Computed values

Crystal & Space group & System & Functional & Remark & Thermal conductivity (lattice part, 200 K) [W m⁻¹ K⁻¹] & Thermal conductivity (lattice part, 400 K) [W m⁻¹ K⁻¹] & Thermal conductivity (lattice part, 600 K) [W m⁻¹ K⁻¹] \\
\hline
4H-silicon carbide & P63mc & arsenic on the carbon site, 4H polytype, hexagonal (h) C site, charge +1, no free-carrier scattering, 1e20 defects/cm³, averaged over directions & HSE06 (partly with r2SCAN force constants) + T-matrix and Boltzmann transport & the same calculation in r2SCAN missed its lab check on dopants that give free carriers; the defect's scattering is probably a little low & 317 & 143 & 98.1 \\
magnesia & - & arsenic on the magnesium site, charge +3, no free-carrier scattering, 1e20 defects/cm³ & HSE06 (partly with r2SCAN force constants) + T-matrix and Boltzmann transport & the same calculation in r2SCAN missed its lab check on dopants that give free carriers; the defect's scattering is probably a little low & 59.5 & 31.2 & 20.9 \\
diamond (carbon) & - & niobium substitutional, charge -1, 2 unpaired electrons, no free-carrier scattering, 1e20 defects/cm³ & HSE06 (partly with r2SCAN force constants) + T-matrix and Boltzmann transport & the same calculation in r2SCAN missed its lab check on dopants that give free carriers; leaves out scattering by the defect's spin or reorientation; from a small supercell, whose images affect the defect strongly & 694 & 469 & 423 \\
aluminum nitride & - & arsenic on the nitrogen site, charge +1, 1 unpaired electron, no free-carrier scattering, 1e20 defects/cm³, averaged over directions & r2SCAN + T-matrix and Boltzmann transport & this method missed its lab check on dopants that give free carriers; the defect's scattering is probably a little low; leaves out scattering by the defect's spin or reorientation & 137 & 82.4 & 62.2 \\
alpha-aluminium oxide & R-3c & antimony on the aluminum site, charge +2, no free-carrier scattering, 1e20 defects/cm³, averaged over directions & PBEsol (partly with r2SCAN force constants) + T-matrix and Boltzmann transport & the same calculation in r2SCAN missed its lab check on dopants that give free carriers; the defect's scattering is probably a little low & 42.8 & 20.0 & 13.7 \\
aluminum arsenide & - & interstitial hydrogen, charge +1, no free-carrier scattering, 1e20 defects/cm³ & PBEsol (partly with r2SCAN force constants) + T-matrix and Boltzmann transport & the same calculation in r2SCAN missed its lab check on dopants that give free carriers; the defect's scattering is probably a little low; rough, as an atom is too loosely held to be harmonic & 25.0 & 17.4 & 12.9 \\
rhombohedral indium gallium zinc oxide & R3m & interstitial fluorine, ordered model, charge -1, no free-carrier scattering, 1e20 defects/cm³, averaged over directions & PBEsol (partly with r2SCAN force constants) + T-matrix and Boltzmann transport & the same calculation in r2SCAN missed its lab check on dopants that give free carriers; the defect's scattering is probably a little low; the real, disordered material conducts heat much less well & 32.2 & 14.4 & 9.27 \\
cubic indium sesquioxide & - & copper on the indium site, S6-symmetric In site, charge +2, no free-carrier scattering, 1e20 defects/cm³ & PBEsol (partly with r2SCAN force constants) + T-matrix and Boltzmann transport & the same calculation in r2SCAN missed its lab check on dopants that give free carriers; the defect's scattering is probably a little low; sensitive to a small gap between the defect's levels & 18.6 & 8.55 & 5.80 \\
beta-silicon nitride & - & calcium on the silicon site, charge -2, no free-carrier scattering, 1e20 defects/cm³, averaged over directions & r2SCAN + T-matrix and Boltzmann transport & this method missed its lab check on dopants that give free carriers; the defect's scattering is probably a little low; this method makes the pure crystal's conductivity far too high & 70.2 & 46.4 & 36.0 \\
zinc-blende GeSi & - & magnesium on the silicon site, ordered model, charge -2, no free-carrier scattering, 1e20 defects/cm³ & r2SCAN + T-matrix and Boltzmann transport & this method missed its lab check on dopants that give free carriers; the change in the bonds probably reaches beyond the atoms calculated; the real, disordered material conducts heat much less well & 69.1 & 40.4 & 30.2 \\